PET-OMAD-S (machine-learned potential) run on Ruddlesden–Popper Sr3Ti2O7 (I4/mmm), +2% biaxial strain in the (001) plane finished: E(ε) − E(0) = 8.875 meV per atom, direction-averaged in-plane stress σ_ip (positive for tension) = 5.335 GPa
MACE-MPA-0 (machine-learned potential) run on MnSiCO (Cm, monoclinic), under biaxial strain of -0.75% in the (001) plane finished: E(ε) − E(0) = 1.194 meV per atom, direction-averaged in-plane stress σ_ip (positive for tension) = -2.170 GPa
GFN1-xTB (tight binding) run on boron nitride (Fmm2, orthorhombic), -3.6% biaxial (010) strain at constant perpendicular cell length finished: E(ε) − E(0) = 90.02 meV per atom, direction-averaged in-plane stress σ_ip (positive for tension) = -47.39 GPa
PET-OMat-S (machine-learned potential) run on Ru2Ir5Co5 (P3m1), +2% biaxial strain in the (10-10) plane finished: E(ε) − E(0) = 14.67 meV per atom, direction-averaged in-plane stress σ_ip (positive for tension) = 8.607 GPa
r²SCAN+D3(BJ)-ATM run on NaGe2N3 (Cmc21, orthorhombic), uniaxially strained by -2.25% along [010] finished: E(ε) − E(0) = 4.162 meV per atom, longitudinal stress in uniaxial tension (+) or compression (−) = -4.859 GPa
PBEsol run on calcite-type scandium borate (R-3c, rhombohedral), under +3.6% shear between [0001] and [1-100] finished: E(ε) − E(0) = 3.120 meV per atom, τ = 2.746 GPa
PET-OMat-S (machine-learned potential) run on ordered Ta0.5Nb0.5Ru (P4/mmm, tetragonal), under biaxial strain of -1.5% in the (100) plane finished: E(ε) − E(0) = 8.152 meV per atom, direction-averaged in-plane stress σ_ip (positive for tension) = -5.309 GPa
PET-OMAD-S+D3(BJ) (machine-learned potential) run on ordered Sc0.5Al0.5N (P4/mmm, tetragonal), +1.6% biaxial (100) strain at constant perpendicular cell length finished: E(ε) − E(0) = 8.273 meV per atom, direction-averaged in-plane stress σ_ip (positive for tension) = 8.373 GPa
r²SCAN run on silica (Pccn, orthorhombic), under biaxial strain of +1% in the (100) plane finished: E(ε) − E(0) = 1.603 meV per atom, direction-averaged in-plane stress σ_ip (positive for tension) = 2.123 GPa
PET-OMat-S (machine-learned potential) run on CuNiSe2 (P3m1), +2% biaxial strain in the (0001) plane, other dimensions held finished: E(ε) − E(0) = 8.454 meV per atom, direction-averaged in-plane stress σ_ip (positive for tension) = 3.442 GPa
PET-OMAD-S (machine-learned potential) run on ordered In0.2Ga0.8P0.6As0.4 (R3m, rhombohedral), uniaxial [0001] strain of +3%, laterally clamped finished: E(ε) − E(0) = 8.405 meV per atom, longitudinal stress in uniaxial tension (+) or compression (−) = 3.958 GPa
GFN1-xTB (tight binding) run on AlTi4N3 MAX phase, uniaxial [0001] strain of +3%, laterally clamped finished: E(ε) − E(0) = 7.287 meV per atom, longitudinal stress in uniaxial tension (+) or compression (−) = 7.135 GPa
SevenNet-0 (machine-learned potential) run on Ni2MnScP2 (Pmn21, orthorhombic), under biaxial strain of +2% in the (001) plane finished: E(ε) − E(0) = 5.246 meV per atom, direction-averaged in-plane stress σ_ip (positive for tension) = 3.199 GPa
PET-OMat-S (machine-learned potential) run on 3C-SiC (F-43m), +2% biaxial strain in the (111) plane finished: E(ε) − E(0) = 14.00 meV per atom, direction-averaged in-plane stress σ_ip (positive for tension) = 10.23 GPa
SevenNet-l3i5 (machine-learned potential) run on ordered W0.5Mo0.5N (P-3m1, trigonal), +3.6% biaxial (0001) strain at constant perpendicular cell length finished: E(ε) − E(0) = 55.45 meV per atom, direction-averaged in-plane stress σ_ip (positive for tension) = 22.28 GPa
CHGNet 0.3.0 (machine-learned potential) run on ordered In0.5Ga0.5P0.5Sb0.5 (Pmm2, orthorhombic), +2% biaxial (001) strain at constant perpendicular cell length (remark: doubtful: it relaxed to a cell whose proportions differ from the given one's by over 8%) finished: E(ε) − E(0) = 5.020 meV per atom, direction-averaged in-plane stress σ_ip (positive for tension) = 1.438 GPa
rigid-ion Morse (force field) run on 3R-copper aluminum oxide, under biaxial strain of +1.6% in the (0001) plane finished: E(ε) − E(0) = 5.868 meV per atom, direction-averaged in-plane stress σ_ip (positive for tension) = 5.769 GPa
r²SCAN run on ordered Hf0.25Zr0.25Ti0.5O2 (C222, orthorhombic), uniaxially strained by +1.5% along [010] finished: E(ε) − E(0) = 1.112 meV per atom, longitudinal stress in uniaxial tension (+) or compression (−) = 2.019 GPa
EAM (force field) run on CoNi5Al6 (P2/m), -2.4% biaxial strain in the (001) plane, other dimensions held finished: E(ε) − E(0) = 16.46 meV per atom, direction-averaged in-plane stress σ_ip (positive for tension) = -10.02 GPa
LDA run on ordered HfSn0.5Si0.5O4 (I-4m2, tetragonal), under biaxial strain of +1% in the (001) plane finished: E(ε) − E(0) = 2.503 meV per atom, direction-averaged in-plane stress σ_ip (positive for tension) = 3.721 GPa
PET-OMat-S (machine-learned potential) run on ordered Ta0.5Nb0.5MoAs2 (Pm, monoclinic), under biaxial strain of -2.4% in the (001) plane finished: E(ε) − E(0) = 13.68 meV per atom, direction-averaged in-plane stress σ_ip (positive for tension) = -5.247 GPa
PBEsol run on Pt2NCl (P-4m2, tetragonal), under biaxial strain of +1.6% in the (001) plane finished: E(ε) − E(0) = 3.294 meV per atom, direction-averaged in-plane stress σ_ip (positive for tension) = 2.237 GPa
rigid-ion Morse (force field) run on nickel oxide, two-dimensional (2D) nanosheet, ε_biax = -1.5% in plane finished: E(ε) − E(0) = 10.31 meV per atom, avg. in-plane σ_2D (tension > 0) = -2.872 N/m
PET-OMat-S (machine-learned potential) run on Ni5Co3B4 (Amm2, orthorhombic), under biaxial strain of -1% in the (001) plane finished: E(ε) − E(0) = 2.422 meV per atom, direction-averaged in-plane stress σ_ip (positive for tension) = -4.540 GPa
GFN1-xTB (tight binding) run on PbSi9 (I-4, tetragonal), under +3.6% shear between [110] and [001] finished: E(ε) − E(0) = 4.753 meV per atom, τ = 1.800 GPa
PBE run on NiFe (R-3m), +0.8% biaxial strain in the (0001) plane (remark: doubtful) finished: E(ε) − E(0) = 1.329 meV per atom
SevenNet-0 (machine-learned potential) run on scandium tantalate (Pc, monoclinic), under biaxial strain of -1% in the (010) plane finished: E(ε) − E(0) = 1.373 meV per atom, direction-averaged in-plane stress σ_ip (positive for tension) = -2.029 GPa
LDA run on Cd5ZnS3Se3 (P3m1), +1% biaxial strain in the (0001) plane, other dimensions held finished: E(ε) − E(0) = 1.783 meV per atom, direction-averaged in-plane stress σ_ip (positive for tension) = 1.330 GPa
LDA run on CuBS2 (I-42d, tetragonal), under biaxial strain of -0.5% in the (001) plane finished: E(ε) − E(0) = 0.432 meV per atom, direction-averaged in-plane stress σ_ip (positive for tension) = -1.033 GPa
PBEsol run on ordered InAs0.8Sb0.2 (I-4m2, tetragonal), under +1.5% shear between [100] and [001] finished: E(ε) − E(0) = 0.655 meV per atom, τ = 0.477 GPa
PET-OMat-S (machine-learned potential) run on InGa5N6 (R3), +0.8% biaxial strain in the (11-20) plane finished: E(ε) − E(0) = 1.664 meV per atom, direction-averaged in-plane stress σ_ip (positive for tension) = 2.622 GPa
CHGNet 0.3.0 (machine-learned potential) run on Ag2Co2AlGaO6 (Pmm2), +2.4% biaxial strain in the (001) plane, other dimensions held (remark: not the ground state; doubtful: it relaxed to a cell whose proportions differ from the given one's by over 8%) finished: E(ε) − E(0) = 10.30 meV per atom, direction-averaged in-plane stress σ_ip (positive for tension) = 5.387 GPa